Simulation summary

## Sr2AlNbO6 in I4/m, -1.2% uniaxial strain along [110]
MACE-MPA-0+D3(BJ) (machine-learned potential) results
energy difference ΔE with respect to the unstrained lattice: 1.311 meV/atom
stress along the uniaxial loading direction (positive for tension): -2.974 GPa

## tetragonal Al6PdCa in P4/mmm, under biaxial strain of -2.4% in the (001) plane, other dimensions fixed
MACE-MPA-0 (machine-learned potential) results
energy difference ΔE with respect to the unstrained lattice: 11.93 meV/atom
average in-plane normal stress (+ tensile, − compressive): -4.386 GPa

## trigonal TiSn4S4Se6 in P3m1, +0.75% equibiaxial strain in (0001)
DFT (LDA) results
energy difference ΔE with respect to the unstrained lattice: 1.024 meV/atom
average in-plane normal stress (+ tensile, − compressive): 0.936 GPa

## BeH2 in I-42d, -2.4% uniaxial strain along [100]
BEEF-vdW results
energy difference ΔE with respect to the unstrained lattice: 1.025 meV/atom
stress along the uniaxial loading direction (positive for tension): -1.238 GPa

## B19 IrMo, -3% [001] uniaxial strain
r2SCAN+SOC results
remark: doubtful
energy difference ΔE with respect to the unstrained lattice: 21.81 meV/atom

## hexagonal CoTiGe in P-62m, +3.6% equibiaxial strain in (0001)
PET-OMat-S (machine-learned potential) results
energy difference ΔE with respect to the unstrained lattice: 17.87 meV/atom
average in-plane normal stress (+ tensile, − compressive): 4.939 GPa

## RaSrSTe in R3m, +3% uniaxial strain along [0001]
DFT (r2SCAN) results
energy difference ΔE with respect to the unstrained lattice: 4.713 meV/atom
stress along the uniaxial loading direction (positive for tension): 1.411 GPa

## rhombohedral NaGeCl3 in R3c, +2.25% equibiaxial strain in (0001)
DFT (PBEsol) results
energy difference ΔE with respect to the unstrained lattice: 1.560 meV/atom
average in-plane normal stress (+ tensile, − compressive): 0.401 GPa

## LaPtIn3 in I4mm, -2% biaxial strain in the (001) plane
PET-OMAD-S (machine-learned potential) results
energy difference ΔE with respect to the unstrained lattice: 7.616 meV/atom
average in-plane normal stress (+ tensile, − compressive): -2.717 GPa

## orthorhombic ordered Mg0.2Hg0.8S0.2Te0.8 in Imm2, -2% [001] uniaxial strain
DFT (r2SCAN) results
energy difference ΔE with respect to the unstrained lattice: 0.828 meV/atom
stress along the uniaxial loading direction (positive for tension): -0.392 GPa

## 2H-Si, +1.5% shear, axes [1-100] and [0001]
DFT (PBEsol) results
energy difference ΔE with respect to the unstrained lattice: 0.658 meV/atom
shearing stress: 0.705 GPa

## trigonal ordered Ga0.5Al1.5NP in P3m1, +4.5% equibiaxial strain in (0001)
WC results
energy difference ΔE with respect to the unstrained lattice: 35.83 meV/atom
average in-plane normal stress (+ tensile, − compressive): 7.635 GPa

## monoclinic AgKO2 in C2/c, +1% equibiaxial strain in (001)
DFT (r2SCAN) results
energy difference ΔE with respect to the unstrained lattice: 0.620 meV/atom
average in-plane normal stress (+ tensile, − compressive): 0.491 GPa

## orthorhombic ordered Cd0.5Mg0.5S in Pmn2_1, -2.4% [001] uniaxial strain
DFT (r2SCAN) results
energy difference ΔE with respect to the unstrained lattice: 1.189 meV/atom
stress along the uniaxial loading direction (positive for tension): -0.631 GPa

## Ge2Si in P-3m1, +1.5% biaxial strain in the (0001) plane, other dimensions held
DFT (r2SCAN) results
energy difference ΔE with respect to the unstrained lattice: 5.836 meV/atom
average in-plane normal stress (+ tensile, − compressive): 3.045 GPa

## Au in Fm-3m, -1.5% biaxial strain in the (111) plane
DFT (LDA) results
remark: doubtful
energy difference ΔE with respect to the unstrained lattice: 4.381 meV/atom

## hexagonal CdBaOSe in P6_3mc, under biaxial strain of +1.5% in the (0001) plane, other dimensions fixed
DFT (r2SCAN) results
energy difference ΔE with respect to the unstrained lattice: 4.641 meV/atom
average in-plane normal stress (+ tensile, − compressive): 1.869 GPa

## triclinic ordered NbOI0.5Br1.5 in P1, +1% [010] uniaxial strain
r2SCAN+D3(BJ) results
energy difference ΔE with respect to the unstrained lattice: 0.740 meV/atom
stress along the uniaxial loading direction (positive for tension): 0.984 GPa

## YScGaN3 in P3m1, +0.5% uniaxial strain along [1-100]
DFT (LDA) results
energy difference ΔE with respect to the unstrained lattice: 0.149 meV/atom
stress along the uniaxial loading direction (positive for tension): 1.047 GPa

## 2H-SnS2 in P-3m1, -0.8% biaxial strain in the (10-10) plane
BEEF-vdW results
energy difference ΔE with respect to the unstrained lattice: 0.722 meV/atom
average in-plane normal stress (+ tensile, − compressive): -0.530 GPa

## CaO, +4.5% shear, axes [110] and [001]
PET-OMAD-S (machine-learned potential) results
energy difference ΔE with respect to the unstrained lattice: 6.371 meV/atom
shearing stress: 3.397 GPa

## rhombohedral H3SBr in R3m, uniaxially strained by +3% along [1-100], zero transverse strain
optB88-vdW results
energy difference ΔE with respect to the unstrained lattice: 1.740 meV/atom
stress along the uniaxial loading direction (positive for tension): 1.149 GPa

## rhombohedral LaSrAsS in R3m, +3.6% shear, axes [11-20] and [0001]
vdW-DF-cx results
energy difference ΔE with respect to the unstrained lattice: 5.430 meV/atom
shearing stress: 1.685 GPa

## trigonal GaSnAgF6 in P312, under biaxial strain of -3% in the (11-20) plane, other dimensions fixed
SevenNet-0 (machine-learned potential) results
energy difference ΔE with respect to the unstrained lattice: 10.35 meV/atom
average in-plane normal stress (+ tensile, − compressive): -3.643 GPa